DFT results

* Y4ScN5 (space group I4/m): r2SCAN V/N 14 Å3/atom